Simulation summary

With DFT (PBEsol), we obtain for CsMg4Bi3 (P4/mmm) a directionally averaged hole effective mass (harmonic mean) of 0.155 m0, a VRH shear modulus G of 14.21 GPa, a Young's modulus E in the Hill approximation of 35.01 GPa, an elastic modulus C11 of 54.59 GPa and an elastic modulus C12 of 9.46 GPa.